Calculated properties

bare m-HfO<sub>2</sub>(001) surface, F atom (bonded to Hf of the surface) of reacted F2 (split into 2 × F (on Hf)), adsorption density 0.95 nm⁻² by HSE06 ΔSCF on r2SCAN+rVV10 geometries (remark: its lab check passed, but had no case like this; the surface is metastable, as it has a lower form; other products may be lower) → E<sub>B</sub>(F 1s) (adsorbate-free surface E<sub>vac</sub> = 0, calibrated to one experimental line) 689.84 eV